Computed values

A (112̄0) slab of ordered AlP₀.₂Sb₀.₈ (space group R3m, No. 160) (8.5 Å film) was studied in HISS, where its calculated lowest direct band-gap energy E_dir equals 1.973 eV. Within LDA, a (112̄0) slab of CsScCdCl₆ (space group P312, No. 149) (6.7 Å film) is found to have a calculated lowest direct band-gap energy E_dir of 3.381 eV.